When Sc3AuCN in P-3m1 is calculated with r²SCAN, the resistivity–mean free path product along the worst axis is 578 ×10⁻¹⁶ Ω m².
We ran r2SCAN+rVV10 on Ba6AsN in C2/m, No. 12 and found that its resistivity–mean free path product along the worst axis is 563 ×10⁻¹⁶ Ω m² and its transport spin polarisation is 97 %.
We ran r²SCAN on Dy2Co7B3 in P6/mmm and found that its resistivity–mean free path product along the worst axis is 31.7 ×10⁻¹⁶ Ω m² and its transport spin polarisation is 21 %.